Simulation summary

C solute diffusion along the fcc-Au Σ7 (321)/[$\bar{1}$11] symmetric tilt GB; RPBE (remark: the same calculation in r2SCAN missed its lab check); energy change on segregation from the lowest-energy site in bulk Au (negative if energetically favourable): -0.63 eV